First-principles data

We ran HSEsol on AgZrRuRh [#216] and found that its cell volume per atom is 15.7 Å^3/atom. We ran HSE06 on Ca2GeAl [Cmcm] and found that its ΔEf is -0.42 eV atom⁻¹.